Simulation summary

A surface Ga atom (bonded to 3 N, and to O of the adsorbate; level with the adsorbate-free surface's top heavy atom; Ga-N 1.91 to 1.98 Å, Ga-adsorbate O 1.87 Å) beside reacted hexafluoroacetylacetone (enol) (split into C5HF6O2 (on Ga and N) and H (on N)) on bare GaN(10-10) (coverage 1.01 per nm²) was studied in r²SCAN ΔSCF on r²SCAN+rVV10 geometries (remark: its lab check passed, but had no case like this; other products may be lower), where its core-level Ga 2p3/2 binding-energy shift (relative to the substrate's own line) equals 0.76 eV, its initial-state part of the Ga 2p3/2 shift (relative to the substrate's own line) equals 0.46 eV and its final-state (screening) part of the Ga 2p3/2 shift (relative to the substrate's own line) equals 0.30 eV.
A Ga atom (in CH3Ga; bonded to C, and to 4 O of the surface) of the adsorbed product of the step O-H* + O-GaMe2* → (O)2GaMe* + CH4 (earlier: GaMe3 binds at O-H and loses Me as CH4) on hydroxyl-terminated beta-Ga₂O₃ (010) surface carrying 5.8 OH/nm² at terminal sites and 5.8 OH/nm² at bridging sites (coverage 0.73 × 10¹⁴ cm⁻²) was studied in PBEsol ΔSCF on r²SCAN+rVV10 geometries (remark: not checked against measurements; the product may have lower forms), where its core-level Ga 2p3/2 binding-energy shift (relative to Ga bonded to 3 C in gaseous GaMe3) equals -1.13 eV.